crystal; space group; method; remark; result
cadmium manganese selenide CdMnSe2; I41/amd; HSE; -; "calculated smallest direct gap 0.594 eV; highest spin moment of any atom 4.511 μ_B"
ordered Ta0.5Nb0.5Al3; Cmmm; WC; without LO-TO splitting; maximum zone-center phonon frequency (no LO-TO splitting) 402 cm-1